First-principles data

rock-salt TiN(001) / bcc W(110) junction, bottom-up sequence, lattice matching 12:15 (surface cells), largest strain 1.7%, in-plane rotation of close-packed rows 8° per successive crystal by RPBE (remark: the same calculation in r2SCAN missed its lab check; an idealized interface) → work of adhesion of W on TiN 1.80 J/m^2